* Nb3Ta2Te4 [Cm]: HSE12s (remark: doubtful: the cell and its end members may not have kept one structure) mixing energy relative to Nb5Te4 and Ta5Te4 in the I4/m structure 8.741 meV per atom